NbTaSn₂O₇ (Cm, No. 8), +2% strain applied along the [001] axis by PET-MAD-S 1.6 (machine-learned potential) → volume 14.3 A^3/atom